Computed values

formula; system; theory; Eckart-barrier tunneling enhancement factor at the highest saddle point at 100 °C; Eckart-barrier tunneling enhancement factor at the highest saddle point at 200 °C; Eckart-barrier tunneling enhancement factor at the highest saddle point at 300 °C; Eckart-barrier tunneling enhancement factor at the highest saddle point at 400 °C
the gas-phase protolysis Rh(MeCp)(chd) + CH3SH → Rh(CH3S)(chd) + MeCpH; MeCpH: 1-methylcyclopentadiene, chd: 1,3-cyclohexadiene; ωB97M-V//ωB97X-D3(BJ); 1; 1; 1; 1
the gas-phase protolysis GeH2(OH)2 + H2O → GeH(OH)3 + H2; -; ωB97M-V//ωB97X-D3(BJ); 4.5; 2.3; 1.7; 1.5
the gas-phase ligand exchange WBr5 + SiH(CH3)3 → WHBr4 + SiBr(CH3)3; -; ωB97M-V//ωB97X-D3(BJ); 1; 1; 1; 1
formation of VCl3 and CH3Cl from VCl4 and CH3 via gas-phase abstraction; -; ωB97M-V//ωB97X-D3(BJ); 1.2; 1.1; 1.1; 1.1
formation of Rh(CO)4 and CHF3 from RhH(CO)4 and CF3 via gas-phase abstraction; -; ωB97M-V//ωB97X-D3(BJ); 1; 1; 1; 1
the gas-phase abstraction GeCl2 + SiCl3 → GeCl + SiCl4; -; ωB97M-V//ωB97X-D3(BJ); 1; 1; 1; 1
gas-phase ligand exchange Pt(acac)2 + AlI3 → Pt(acac)I + Al(acac)I2; acac: acetylacetonate; ωB97M-V//ωB97X-D3(BJ); 1; 1; 1; 1
the gas-phase ligand exchange Cu(P(CH3)3)(acac) + SiH3N(CH3)2 → Cu(N(CH3)2)(P(CH3)3) + SiH3OC(CH3)(CHC(CH3)(O)); acac: acetylacetonate; ωB97M-V//ωB97X-D3(BJ); 1; 1; 1; 1
the gas-phase ligand exchange RuF5 + SiH(CH3)3 → RuHF4 + SiF(CH3)3; -; ωB97M-V//ωB97X-D3(BJ); 1; 1; 1; 1